When the (11-20) surface of hexagonal ordered Ta<sub>0.5</sub>Nb<sub>0.5</sub>C in No. 187 (t<sub>film</sub> = 9.2 Å) is calculated with PBE, the work function is 3.9 eV.